First-principles data

Calculations on interstitial H in NiPt3Si4 (Pm, #6) with DFT-r2SCAN yield a change of the cell's net moment with one H atom added of 0.00 μB.
With DFT-r2SCAN, we obtain for interstitial H in V2Pd (Fmmm, #69) a change of the cell's net moment with one H atom added of 0.01 μB.
With DFT-r2SCAN, we obtain for interstitial H in Fe10Si6B (P-31m, #162) a change of the cell's net moment with one H atom added of -1.23 μB and a net moment lost on adding one H atom of 1.23 μB.
With revTPSS, we obtain for interstitial H in MoTc2Si (Fm-3m) a change of the cell's net moment with one H atom added of 0.00 μB.